With HSE06, we obtain for a (1 0 0)-oriented surface of BaRhB (space group P4/nmm, #129) (9.7-Å-thick slab) (remark: doubtful: it includes the strain energy of another functional's geometry) a surface formation energy of 0.98 J m-2.

With PBEsol, we obtain for Hg3ZnS2Se2 (space group Pmm2) a theoretical occupied-unoccupied gap of 0.000 eV.

With PBEsol, we obtain for a neutral P antisite on the In site (site 1 of 2) in In₂GaP₃ (space group Pmn2₁, #31) (24-atom cell, μ_i = μ_i(pure element)) an E_f of 2.10 eV.

Calculations on substitutional Ir on the Rh site (next to 4 Mg and 4 Y) in MgY₂Rh₃ (space group P-3m1, #164) (substitution level 1/18) with r²SCAN+SOC yield an electronic DOS in a window of about ±0.4 eV centered on the Fermi energy of 0.344 states/eV per atom.

Calculations on an atomically thin sheet of Sc₂Se₃ (scandium sesquiselenide) (space group R-3m, #166) (2 monolayers) with LDA yield an E_vac − E_CBM of 5.16 eV.

Calculations on MgRhPdGa (space group F-43m, #216) with OFR2 yield an electronic DOS in a window of about ±0.4 eV centered on the Fermi energy of 0.386 states/eV per atom.

Calculations on a neutral As-on-Sb antisite in LaYAsSb (space group R3m) (28-atom cell) with PBEsol yield an electronic DOS in a window of about ±0.4 eV centered on the Fermi energy of 0.185 states/eV per atom.

With r2SCAN, we obtain for a (0 0 1)-oriented surface of Al₂Ge₂O₇ (space group C2/c, #15) (9.1-Å-thick slab) a ⟨d_NN⟩ of 1.742 angstrom, a slab thickness between the outermost nuclei of 7.545 angstrom and a shortest interatomic distance of 1.698 angstrom.

With PET-OMat-S (machine-learned potential), we obtain for a (11-20)-oriented surface of Ba₆IrPt (space group R-3, #148) (11.4-Å-thick slab) a surface formation energy of 0.35 J m-2.

With PBEsol, we obtain for substitutional W on the Nb site in YNb₂Pd₉ (space group P4/mmm, #123) (substitution level 1/8) an energy of substitution of 1.98 eV.

Calculations on Ba3Zn11 (space group Immm) with HSE06 yield a formation energy per atom of -0.14 eV/atom.

With r2SCAN, we obtain for Ta₃Nb₂Te₄ (space group Cm, #8) (remark: doubtful: it relaxed to a cell whose proportions differ from the given one's by over 8%) a v_L (polycrystal) of 3.255 km/s, a transverse elastic wave velocity in the polycrystal of 1.823 km/s and a Debye temperature (elastic) of 210.2 K.

With PBEsol, we obtain for the (001) surface of Pd5Ag2 (space group C2/c) (10.7 Å film) a vacuum work function of 4.85 eV.

With r2SCAN, we obtain for HfZrMoIr (space group F-43m, #216) an electronic DOS in a window of about ±0.2 eV centered on the Fermi energy of 0.822 states/eV per atom and a mean magnitude of the group velocity on the Fermi surface of 4.046 10⁵ m/s.

With LDA, we obtain for a (0 0 1)-oriented surface of SnS (stannous sulfide) (space group P4/nmm, #129) (11.8-Å-thick slab) a theoretical electronic band gap of 0.88 eV. When bulk SnS (orthorhombic distorted rocksalt) is measured, the band gap is 1.1 eV.

Calculations on the (101) surface of ZrNb4Mn5 (space group P4/mmm) (11.9 Å film) with HSE06 (remark: doubtful: it includes the strain energy of another functional's geometry) yield a surface formation energy of 1.56 J m-2.

Calculations on rocksalt gallium mononitride with r2SCAN yield a theoretical largest energy gap near the Fermi level of 1.161 eV and a theoretical occupied-unoccupied gap of 1.161 eV. In experiments on GaN (hexagonal), the band gap is 3.4 eV (298 K, direct, approximate).

With HSE06, we obtain for the (110) surface of CaC4O4 (space group I41/amd) (7.3 Å film) a theoretical electronic band gap of 5.03 eV.

With r2SCAN, we obtain for TiPtAu₇ (space group Imm2, #44) a volume per atom of 17.2 Å3/atom.

Calculations on LaAu₂GaSi (space group P4/nmm, #129) with PBEsol+D3(BJ) yield an electronic DOS in a window of about ±0.2 eV centered on the Fermi energy of 0.364 states/eV per atom.

With r2SCAN, we obtain for a (1 1 0)-oriented surface of Sr₂AgGa (space group P4/mmm, #123) (8.1-Å-thick slab) a surface formation energy of 0.57 J m-2.

With r2SCAN, we obtain for the (11-20) surface of PdAg (space group P-6m2) (8.4 Å film) a ⟨d_NN⟩ of 2.729 angstrom, a slab thickness between the outermost nuclei of 7.073 angstrom and a shortest interatomic distance of 2.658 angstrom.

Calculations on an atomically thin sheet of TaFeTe₂ (space group P3m1, #156) (3 monolayers) with PBEsol+SOC yield a magnetic moment per atom of 0.19 μB per atom.

With HSE06, we obtain for the (110) surface of CoPt2 (space group I4/mmm) (3.8 Å film) (remark: doubtful: it includes the strain energy of another functional's geometry) a surface formation energy of 2.12 J m-2.

With r²SCAN+D3(BJ), we obtain for a (1 0 0)-oriented surface of Cs₂MoOBr₅ (space group I4mm, #107) (11.2-Å-thick slab) a maximum local spin moment of 0.461 μB.

Calculations on substitutional Mg on the In site (site 1 of 8) in In₂PAs (space group Cm, #8) (substitution level 1/16) with SevenNet-l3i5 (machine-learned potential) yield an energy of substitution of -0.63 eV.

Calculations on substitutional Hf on the Ta site (site 3 of 3) in Ta₅Mo (space group C2/m, #12) (substitution level 1/20) with r2SCAN yield an energy of substitution of 0.39 eV.

Calculations on Hf₂NbVN₄ (space group Cm, #8) with HSE06 yield a volume per atom of 10.8 Å3/atom.

With r2SCAN, we obtain for LuIrAl (space group P-62m) an a-axis lattice constant of 6.925 angstrom and a cell parameter along the c axis of 3.951 angstrom.

With r2SCAN, we obtain for a (100) film of Ca2CuFeO3S (about 8 Å thick, with Mn for the outermost Fe) a magnetic moment per atom of 0.56 μB per atom.

Calculations on substitutional Ni on the Pd site in PdCu₄ (space group C2/m, #12) (substitution level 1/6) with r2SCAN yield an a-axis lattice constant of 8.109 angstrom, a lattice parameter b of 3.657 angstrom, a cell parameter along the c axis of 5.728 angstrom, a doped-site bond distance d_avg, averaged over the 12 nearest neighbours of 2.530 angstrom and a relative variation of the volume per atom of -1.333 %.

Calculations on a neutral In vacancy defect (site 1 of 2) in In₂Ga₃P₄Sb (space group P1, #1) (simulation box of 30 atoms) with r2SCAN (remark: doubtful) yield a net magnetic moment of the simulation cell (spin only) of 1.001 μB.